1. HgRbCs2F6 (space group Fm-3m): DFT (r2SCAN) (remark: the magnetic order is undecided) maximum magnetic moment on an individual atom 0.33 μB, μ_0M 0.05 T, energy of the lowest non-ferromagnetic order relative to the ferromagnetic state 0.0 meV per magnetic atom
2. Cu5Sc (space group F-43m): DFT (r2SCAN) V/N 13 Å³ per atom